tetragonal Y2BiO2(103)/rhombohedral BaTiO3(11-20) interface by r²SCAN+rVV10 → minimum interfacial distance 2.03 Å, interface dipole -0.00309 eV
cubic FeCo(110)/tetragonal Ba3In2O6(001) interface by r²SCAN+rVV10 → minimum interfacial distance 1.84 Å, interface dipole 1.77 eV
α-Al(100)/tetragonal GeO2(100) interface by r²SCAN+rVV10 → minimum interfacial distance 1.72 Å, interface dipole -1.23 eV
TaN(10-10) (P-6m2)/half-Heusler LiZnN(110) interface by r²SCAN+rVV10 → minimum interfacial distance 1.94 Å, interface dipole 2.58 eV
cubic Ir(100)/cubic LiI(100) interface by r²SCAN+rVV10 → minimum interfacial distance 2.61 Å, interface dipole 2.39 eV
fcc Au(111)/orthorhombic CaH2(011) interface by r²SCAN+rVV10 → minimum interfacial distance 1.73 Å, interface dipole 2.14 eV
Fm-3m ThP(100) on Immm Na2PtO2(001), fit 2 by r²SCAN+rVV10 → minimum interfacial distance 2.12 Å, interface dipole 1.39 eV
Fm-3m HoS(100) on Cmcm Gd3NbO7(010) by r²SCAN+rVV10 → minimum interfacial distance 2.07 Å, interface dipole -0.812 eV
face-centered cubic Ag(111)/chalcopyrite CuInTe2(110) interface by r²SCAN+rVV10 → minimum interfacial distance 2.63 Å, interface dipole 0.0298 eV
Aem2 Bi2TeO5(100) on Fd-3m Si(100) by r²SCAN+rVV10 → minimum interfacial distance 1.56 Å, interface dipole -0.231 eV
fluorite-type PrH2(111)/rhombohedral Ga7Te10(01-12) interface by r²SCAN+rVV10 → minimum interfacial distance 2.96 Å, interface dipole -1.73 eV
cubic Pd3Sn(111)/hexagonal MoTe2(0001) interface by r²SCAN+rVV10 → minimum interfacial distance 2.77 Å, interface dipole 0.576 eV
P3121 BaZnO2(01-12) on I-42d CuAlTe2(001) by r²SCAN+rVV10 → minimum interfacial distance 1.70 Å
orthorhombic PtSi(011)/chalcopyrite AgGaTe2(110) interface by r²SCAN+rVV10 → minimum interfacial distance 2.40 Å, interface dipole 0.374 eV
L21 Co2MnGe(111)/hexagonal CaIn2P2(0001) interface by r²SCAN+rVV10 → minimum interfacial distance 2.32 Å, interface dipole -0.369 eV
F-43m NiMnSb(100) on I4/mmm SnF4(001) by r²SCAN+rVV10 → minimum interfacial distance 1.94 Å, interface dipole -3.11 eV